Within DFT-LDA, alpha-titanium trichloride (#148) is found to have a density of states within about 0.2 eV of the Fermi energy of 0.675 states/eV per atom, a spin polarization near the Fermi level of 95.48 % and a largest local magnetic moment (spin contribution) of 0.845 μ_B. Within DFT (PBE), titanium monosilicide (TiSi) (#65) is found to have a density of states within about 0.2 eV of the Fermi energy of 0.567 states/eV per atom and an avg. Fermi velocity v$_{F}$ of 4.454 10⁵ m/s. the K$_{2}$Au$_{3}$ (100) surface (#71) (slab thickness = 7.3 Å) was studied in optB86b-vdW (remark: doubtful), where its density of states within about 0.2 eV of the Fermi energy equals 0.356 states/eV per atom. The (110) surface of CsCl-type LiHg (Pm-3m) (4.6 Å film) was studied in DFT (PBEsol), where its density of states within about 0.2 eV of the Fermi energy equals 0.577 states/eV per atom. Within BLYP, BaAl$_{2}$P$_{2}$ (#194) (remark: doubtful) is found to have a density of states within about 0.2 eV of the Fermi energy of 0.026 states/eV per atom. WMo2C3 (P-6m2) was studied in DFT-LDA, where its density of states within about 0.2 eV of the Fermi energy equals 0.190 states/eV per atom. Within DFT (PBEsol), the A-type cerium sesquioxide (0001) surface (slab thickness = 17.8 Å) is found to have a density of states within about 0.2 eV of the Fermi energy of 1.743 states/eV per atom, a spin polarization near the Fermi level of 96.67 % and a largest local magnetic moment (spin contribution) of 0.913 μ_B. Within revPBE, a (110) film of Li2GaPTe (about 10 Å thick (on the ordered crystal's own axes), with Ag for the outermost Li) (remark: doubtful) is found to have a density of states within about 0.2 eV of the Fermi energy of 0.329 states/eV per atom. the ZrTi$_{2}$N$_{3}$ (010) surface (#71) (slab thickness = 4.4 Å) was studied in DFT (PBE), where its density of states within about 0.2 eV of the Fermi energy equals 0.537 states/eV per atom. A (11-20)-oriented film of Si$_{3}$C (ca. 8 Å thick, outermost silicon exchanged for tin) was studied in DFT (PBEsol), where its density of states within about 0.2 eV of the Fermi energy equals 0.269 states/eV per atom. the orthorhombic MgCuO2(100) surface (Pmn21, #31) (8.3 Å film) was studied in DFT (PBE), where its density of states within about 0.2 eV of the Fermi energy equals 0.553 states/eV per atom, its spin polarization near the Fermi level equals -35.73 % and its largest local magnetic moment (spin contribution) equals 0.365 μ_B. Within DFT (PBEsol), the D022 VPt$_{3}$ (100) surface (#139) (slab thickness = 7.7 Å) is found to have a density of states within about 0.2 eV of the Fermi energy of 1.128 states/eV per atom, a spin polarization near the Fermi level of 17.70 % and a largest local magnetic moment (spin contribution) of 1.036 μ_B. the L12 hafnium trialuminide (111) surface (slab thickness = 7.0 Å) was studied in DFT (PBEsol), where its density of states within about 0.2 eV of the Fermi energy equals 0.468 states/eV per atom. the Au$_{3}$Ag (010) surface (#12) (slab thickness = 4.3 Å) was studied in DFT (PBEsol) (remark: doubtful), where its density of states within about 0.2 eV of the Fermi energy equals 0.427 states/eV per atom. PtMn (#123) was studied in DFT (PBEsol) (remark: not the ground state), where its density of states within about 0.2 eV of the Fermi energy equals 0.618 states/eV per atom, its avg. Fermi velocity v$_{F}$ equals 4.818 10⁵ m/s, its spin polarization near the Fermi level equals -6.06 % and its largest local magnetic moment (spin contribution) equals 3.625 μ_B. When it is measured, the ordered moment is 4.3 μB (for Mn, neutron diffraction). Within DFT (PBEsol), the (110) surface of Nb2TaCN2 (I4mm) (6.6 Å film) is found to have a density of states within about 0.2 eV of the Fermi energy of 0.584 states/eV per atom.